First-principles data

crystal	symmetry	case	functional	remark	result
a-InGaZnO (In:Ga:Zn = 1:4:1)	-	O atom (bonded to 2 Ga and 1 Zn at 1.81 to 2.00 Å), defect-free, quenched sample 2	r2SCAN with semicore states	such values missed their lab check; a learned potential made the glass	¹⁷O NMR quadrupolar coupling parameter C_Q 4.73 MHz
diamond cubic Si	Fd-3m	interstitial C next to interstitial H, charge +1, Cs symmetry	HSE06 at r2SCAN's lattice	-	C–H bond length at the defect (64-site supercell, single k-point) 1.098 Å
a-InGaZnO (In:Ga:Zn = 1:1:2)	-	O atom (neighbours Zn at 1.88 Å (which has 4 O), Zn at 1.90 Å (4 O), In at 2.13 Å (5 O); 3.12 Å from the defect) at an O vacancy holding one H (charge -1; as H on metal; the missing O was bonded to 1 In, 1 Ga and 2 Zn; nearest metals Zn at 2.1 Å, In at 2.3 Å, Zn at 2.3 Å, Ga at 2.5 Å and Ga at 3.4 Å)	LAK on r2SCAN geometries	such values missed their lab check; a learned potential made the glass; metals trap two of the electrons, and in HSE06 such forms are almost never as stable as charge +1; includes a lasting rearrangement of the glass	¹⁷O NMR quadrupolar coupling parameter C_Q 3.11 MHz; electric field gradient asymmetry parameter 0.72
pair of neutral Mo and Pt atoms in vacuum	-	lowest electronic state found, relative to the separate atoms	scalar-relativistic MP2	not checked against measurements; lacks spin-orbit coupling, which matters here	interatomic potential at 2.2 Å -2.890 eV
gaseous ZrCpMe	-	name: (cyclopentadienyl)(methyl)zirconium	r2SCAN-D4//ωB97X-D3(BJ)	the singlet is spin-contaminated, so the true gap is probably about twice this	singlet–triplet electronic energy gap (ES − ET) 0.15 eV
fcc Cu Σ11 (113)[1-10] symmetric tilt GB with S at the boundary	-	substituting for Cu, 3.14 solute atoms per nm²	DFT (r2SCAN)	-	minimum S-Cu distance 2.39 Å; sulfur solute charge by Bader partitioning -0.76 e; grain boundary expansion relative to the clean boundary, measured along the boundary normal 0.02 Å
the sublimation 1/2 Al2(C4H10NO)2(Me)4(s) → AlC6H16NO(g) (C4H10NO has SMILES CNCCC[O-])	-	molecular crystal, space group P21/c, 2 formula units per primitive cell	PBE0-D4//rev-vdW-DF2	the same calculation in rev-vdW-DF2 missed its lab check on differences between like compounds	magnitude of the static lattice energy (vibrations neglected) 117.6 kJ/mol; enthalpy of sublimation at 298 K 111.0 kJ/mol
rutile polymorph of TiO2	-	(111) film at -0.5% biaxial strain, space group C2/m, the ideal rutile cell's axes a ≤ b	r2SCAN+rVV10	this method missed its lab check; r2SCAN+rVV10 missed a lab check of how strain shifts anatase's soft mode; undoped rutile TiO2 comes out much too soft	wavenumber of the soft transverse optical phonon polarised along a 110 cm-1; frequency of the b-polarised soft phonon 110 cm-1; c-axis soft-mode frequency 87 cm-1; soft-mode dielectric strength normalised to the sum over all polar phonons (E ∥ a) 0.43; fraction of the b-axis ionic permittivity due to the soft mode 0.43; soft-mode share of the c-axis lattice permittivity 0.10
N at the coherent interface of Cu(111) with two sheets of h-BN	-	one solute atom per 0.66 nm², matched at 1:1 surface cells, rotated by 0°, BN strained by 0.7% and 0.7%	RPBE+D4	the same calculation in r2SCAN missed its lab check; an idealized interface, with no sites tried inside the BN; includes a transfer of charge that parted faces wouldn't have	free-surface minus interface segregation energy per solute atom (Rice-Wang, negative = embrittling), with the solute on the BN fracture surface 3.33 eV
gaseous YF2⁻	-	singlet, anion of: yttrium difluoride	ωB97X-D3(BJ)	-	harmonic frequency 1 of 3 (lowest to highest) 113 cm-1; harmonic frequency 2 of 3 (lowest to highest) 524 cm-1; harmonic frequency 3 of 3 (lowest to highest) 532 cm-1
third transition state in the aqueous cleavage of the Si-Si bond of SiF-Si under the dimer of a nine-atom cage cut from Si(100) and capped with H (a cluster model of silicon) by OH⁻	-	3 further explicit waters, etchant at 1 mol/L, associative path; at this point: H transfer	ωB97M-V/SMD//B3LYP-D4	-	IAO atomic charge at the Si centre 1.16 e; intrinsic atomic orbital (IAO) charge of the departing silicon -0.14 e
gaseous ReCl	-	-	ωB97M-V//PBE0-D3(BJ)	a ground state's spin is unsure	ground-state 2S+1 5